Ir(100): cyclo[CH(O)CHCHCH2CHCH]* → cyclo[CH(O)CHCHCHCHCH]* + H* by harmonic transition-state theory on rev-vdW-DF2 (remark: this method missed its lab check on barriers) -> base-10 logarithm of the forward reaction rate constant in s⁻¹ at 200 °C 8.3, base-10 logarithm of the forward reaction rate constant in s⁻¹ at 300 °C 9.2, base-10 logarithm of the forward reaction rate constant in s⁻¹ at 400 °C 9.8, log10 of the reverse rate constant in s⁻¹ at 300 °C, per site at unit coverages 4.0
the reaction Hf(N(CH3)2)(Cp)* → Hf(N(CH3)2)* + (Cp)* on Hf/N-terminated HfN(100) by harmonic transition-state theory on optB88-vdW//rev-vdW-DF2 (remark: the same calculation in rev-vdW-DF2 missed its lab check on barriers; close to its periodic image, so may depend on the cell's size) -> base-10 logarithm of the forward reaction rate constant in s⁻¹ at 200 °C -5.7, base-10 logarithm of the forward reaction rate constant in s⁻¹ at 300 °C -2.3, base-10 logarithm of the forward reaction rate constant in s⁻¹ at 400 °C 0.0, log10 of the reverse rate constant in s⁻¹ at 300 °C, per site at unit coverages 7.6